amorphous Ga-Zn oxide (Ga:Zn = 5:1), O atom (bonded to 2 Ga and 1 Zn; 3.76 Å from the defect) at interstitial H (charge +1; as a hydroxyl; nearest metals Ga at 2.4 Å, Ga at 2.5 Å, Ga at 2.7 Å, Ga at 3.1 Å and Ga at 3.4 Å)
functional: HSE06 on r2SCAN geometries
remark: such values missed their lab check; a learned potential made the glass; includes a lasting rearrangement of the glass
¹⁷O C_Q: 5.62 MHz

amorphous In-Ga-Zn-O (In:Ga:Zn = 3:1:1), O atom (bonded to 2 In and 2 Ga; 3.82 Å from the defect) at interstitial H (charge -1; as a hydroxyl; nearest metals Ga at 2.6 Å, Ga at 2.7 Å, In at 2.7 Å, In at 2.8 Å and In at 3.2 Å)
functional: LAK on r2SCAN geometries
remark: such values missed their lab check; a learned potential made the glass; metals trap two of the electrons, and in HSE06 such forms are almost never as stable as charge +1
¹⁷O C_Q: 4.54 MHz

amorphous In-Ga-Zn-O (In:Ga:Zn = 1:2:1), O atom (bonded to 1 In, 1 Ga and 1 Zn; 2.89 Å from the defect) at an O vacancy holding one H (charge -1; as H on metal; the missing O was bonded to 2 Ga and 1 Zn; nearest metals Ga at 1.4 Å, Ga at 2.1 Å, Zn at 2.6 Å, Ga at 2.9 Å and Ga at 3.1 Å)
functional: HSE06 on r2SCAN geometries
remark: such values missed their lab check; a learned potential made the glass; it may ionize in a larger cell; metals trap two of the electrons, and in HSE06 such forms are almost never as stable as charge +1
¹⁷O C_Q: 5.61 MHz

amorphous ternary oxide containing indium and gallium in a mole ratio of 1 to 1, O atom (bonded to 3 In and 1 Ga; 3.72 Å from the defect) at an O vacancy (charge +2; the missing O was bonded to 3 In and 1 Ga; nearest metals In at 2.3 Å, Ga at 2.4 Å, In at 2.6 Å, In at 2.8 Å and In at 3.8 Å)
functional: HSE06 on r2SCAN geometries
remark: such values missed their lab check; a learned potential made the glass
¹⁷O C_Q: 4.39 MHz